Simulation summary

crystal & symmetry & system & theory & remark & result \\
\hline
SnSr₂O₄ & P4₂/ncm, No. 138 & Re substituting for Sn, 1-in-4 replacement & r2SCAN+rVV10 & - & substitution energy 1.3 eV \\
SnGe₇Se₃Te₅ & Pm, No. 6 & neutral Ge vacancy (site 1 of 7), 32-atom supercell, referenced to the pure elements & vdW-DF-cx & doubtful: it includes the strain energy of another functional's geometry & E_form 0.7 eV \\
Al₃In₂P₃As₂ & Cm, No. 8 & (010)-oriented surface, d_slab = 4.0 Å & HSE06 hybrid DFT & - & theoretical energy band gap 2.7 eV \\
AlNaK₂P₂ & Ibam, No. 72 & Hg substituting for Na, 25% Hg substitution & HLE16 & - & theoretical gap between the highest occupied and lowest unoccupied levels 0.000 eV \\